Ba2MgSn6 [P-3m1] | PBEsol | lowest zone-centre optic mode frequency (negative when imaginary): 55.61 cm^-1
SrLa2SnO6 [P21/c], point defect In(Sn), 1 out of 4 | r2SCAN+rVV10 (remark: doubtful: it includes the strain energy of another functional's geometry) | energy of substitution: 1.48 eV
Hf4AlC2Te [P-6m2] | r2SCAN | calculated E_gap: 0.00 eV
AuIn2Sn2Sb [R-3m] | HSE06 (remark: doubtful: it includes the strain energy of another functional's geometry) | E_form: 0.01 eV per atom
LaSc3N2O3 [Cm] | r2SCAN | electron band mass: 1.02 m_0
RuPt2Au [R-3m], (11-20) surface, 5.5 Å film | SOGGA | work function Φ: 5.11 eV
Fe4Al3Si [P4/mmm], (1 1 0) slab, film 7.9 angstroms in thickness | PET-OMat-S (machine-learned potential) | surface energy γ: 1.93 J m-2
Cd2GeSe4 [I-42m], (1 0 1) slab, film 10.5 angstroms in thickness | r2SCAN+rVV10 (remark: doubtful: it includes the strain energy of another functional's geometry) | surface energy γ: 0.37 J m-2
La4Zn2O [I4/mmm], (0 0 1) slab, film 14.6 angstroms in thickness | PBEsol | surface energy γ: 0.72 J m-2
Na2BaSrB2O6 [Cm] | PBEsol | elastic Debye temperature θD: 398.9 K | frequency of the highest optical mode at Γ in the computed cell: 1230 cm^-1
RuNiCu [P3m1], point defect Ni(Cu)^{×}, 27-atom supercell | r2SCAN+rVV10 | density of states within about 0.4 eV of the Fermi energy: 1.168 states/eV per atom
MnS6F2 [C2/m] | HSE06+D3 (remark: not the ground state) | average spacing between neighboring layers: 5.474 Å
GdVO4, (100)-oriented slab, ~7 Å thick, outermost O replaced by S | HISS | magnetic moment per atom: 1.17 Bohr magnetons per atom
ordered Sn0.25Si0.25Ge0.5 [P3m1], point defect Bi(Ge) (site 2 of 8), 1 out of 24 | MS1 (remark: doubtful: it includes the strain energy of another functional's geometry) | energy of substitution: 1.14 eV
ordered MgSe0.25Te0.75 [R3m], point defect Br(Se), 1 out of 4 | PBEsol (remark: doubtful) | calculated largest gap near EF: 1.668 eV
Ba3Bi4O12 [Im-3], point defect V(Bi)^{×}, 38-atom supercell, referenced to the pure elements | PBEsol | defect formation energy: 6.80 eV